Task: estimate the HSEsol result for CsErTe2 (P63/mmc).
Answer: electronic permittivity 5.91, lowest optical vibration at Γ 27 cm⁻¹ and highest vibration at Γ, with the longitudinal shift 161 cm⁻¹